Computed values

HSEsol gives HgIn2GeAs4 (I-42m, tetragonal) a density of 6.38 g/cm³ and an energy above competing phases of 13 meV/atom.

r2SCAN+rVV10 gives Na3SbTeSe3 (R3m, rhombohedral) a density of 4.22 g/cm³, an energy above competing phases of 58 meV/atom and a cohesive energy of 2.91 eV/atom.

BEEF-vdW gives Sc3Co4Pd2In2Sn (Immm, orthorhombic) a density of 7.89 g/cm³ and a states at Fermi level of 0.38 per eV per atom.

r2SCAN predicts that SrBeO2 (I-42d) has a density of 4.75 g/cm³ and a cohesive energy of 5.62 eV/atom.

r2SCAN+rVV10 gives PbIn2Te4 (P4/nbm, tetragonal) a density of 6.55 g/cm³ and a cohesive energy of 3.05 eV/atom.

r2SCAN+U gives Mg3CoAl2O8 (C2/m, monoclinic) a density of 3.82 g/cm³ and an energy above competing phases of 35 meV/atom.

r2SCAN predicts that Ir5Bi (P-3, trigonal) has a density of 17.74 g/cm³, an energy above competing phases of 48 meV/atom, a cohesive energy of 6.28 eV/atom and a states at Fermi level of 0.74 per eV per atom.

r2SCAN gives Y2Ge3N4 (P21, monoclinic) a density of 5.29 g/cm³, an energy above competing phases of 265 meV/atom and a cohesive energy of 5.01 eV/atom.

r2SCAN gives Cu3SiO3 (P1) a density of 4.95 g/cm³, an energy above competing phases of 82 meV/atom, a cohesive energy of 4.99 eV/atom and a states at Fermi level of 0.12 per eV per atom.

r2SCAN predicts that MgCoGe (Pnma, orthorhombic) has a density of 5.84 g/cm³, a cohesive energy of 3.63 eV/atom and a states at Fermi level of 0.367 per eV per atom.

r2SCAN predicts that Ca3YAlSb4 (Pnma) (no spin) has a density of 4.43 g/cm³ and a cohesive energy of 3.74 eV/atom.

r2SCAN predicts that Sr2CoSe4 (Pc) has a density of 5.12 g/cm³, an energy above competing phases of 67 meV/atom, a cohesive energy of 4.07 eV/atom and a states at Fermi level of 0.10 per eV per atom.

r2SCAN gives Ti2TaC (P63/mmc, hexagonal) a density of 8.39 g/cm³, an energy above competing phases of 97 meV/atom, a cohesive energy of 6.70 eV/atom and a states at Fermi level of 0.88 per eV per atom.

r2SCAN gives RbB2F7 (P1) a density of 2.78 g/cm³ and a cohesive energy of 5.07 eV/atom.

r2SCAN+U predicts that LiFe2SbO6 (Cmc21) has a density of 5.28 g/cm³ and an energy above competing phases of 102 meV/atom.

r2SCAN+rVV10 predicts that YCuAlP (P4/nmm, tetragonal) has a density of 4.65 g/cm³, an energy above competing phases of 278 meV/atom, a cohesive energy of 4.72 eV/atom and a states at Fermi level of 0.26 per eV per atom.